DFT results

When Mg14NbCu (space group P-6m2) is calculated with HSE, the average DOS within approximately ±0.4 eV of the Fermi level is 0.381 states/eV per atom. When Cs2SnBrI3 (space group Immm) is calculated with rMS-RPBEl, the reciprocal of the direction-averaged inverse hole effective mass is 0.152 m_0. When a (110)-oriented surface of intermetallic Ti2CoZn (space group P4/mmm) (6.3 Å film) is calculated with r²SCAN, the surface energy is 1.74 J m-2. We ran OFR2 on silver gold iodide (AgAu2I4) (space group C2) and found that its average DOS within approximately ±0.4 eV of the Fermi level is 0.697 states/eV per atom. When the (111) surface of In3Sn (space group Pm-3m) (13.6 Å film) is calculated with LDA (VWN), the calculated band gap is 0.00 eV. In experiments on bulk In3Sn (I4/mmm), the band gap is 0 eV (a metal, no gap). When As3PSe6 (space group Cm) is calculated with r2SCAN+D3(BJ) (remark: doubtful), the reciprocal of the direction-averaged inverse hole effective mass is 0.527 m_0. We ran HSE on antifluorite K2Po and found that its calculated maximum bandgap in the neighbourhood of the Fermi energy is 2.356 eV and its calculated E_LUMO − E_HOMO is 2.356 eV. When the (010) surface of HfCrSi (space group Pnma) (3.4 Å film) is calculated with GGA-PBEsol, the average DOS within approximately ±0.2 eV of the Fermi level is 0.683 states/eV per atom. We ran r2SCAN+rVV10 on Ge substituting for Ga (site 4 of 7) in Ga7P3As4 (space group Imm2) (1 in 14) and found that its substitutional energy is 1.82 eV. When MgCd3Se3Te (space group P3m1) is calculated with GGA-PBEsol, the E_form is -0.65 eV/atom. When a (110)-oriented surface of intermetallic LiZrRhPb (space group F-43m) (11.5 Å film) is calculated with r²SCAN, the average nearest-neighbor distance is 2.685 Å, the vertical distance between the film's topmost and bottommost nuclei is 12.05 Å and the min. internuclear distance is 2.591 Å. When a neutral vacancy on the Pt sublattice (V_Pt) in barium platinum palladium bromide (Ba4PtPdBr2) (space group P2/m) (32-atom cell, from the pure elements) is calculated with r2SCAN+SOC (remark: doubtful: it includes the strain energy of another functional's geometry), the formation enthalpy is 1.90 eV.